{"compound": "B2PSb", "space_group": "R3m, rhombohedral", "system": "+2% uniaxial strain along [11-20]", "method": "optB88-vdW", "strain energy [meV/atom]": 4.374, "uniaxial normal stress (compression negative) [GPa]": 4.597}